First-principles data

gaseous Zr(SiH3)4⁺, doublet, rearranged, cation of: tetrakis(silyl)zirconium | ωB97X-D3(BJ) | Zr-Si distance (min.): 2.534 Å